Computed values

Crystal, Case, Method, Remark, Isotropic ³¹P hyperfine coupling a [MHz], Axial ³¹P hyperfine coupling b (A∥ = a + 2b) [MHz]
zinc-blende gallium(III) phosphide, "Ga monovacancy, charge -2, spin 1/2, about C3v symmetry, nucleus: P with 3 Ga at 2.32 to 2.34 Å, 3.64 Å from the atom with the most spin, mean of 3 alike", r²SCAN on HSE06 geometries, the isotropic part lacks core polarization, 76.1, 11.7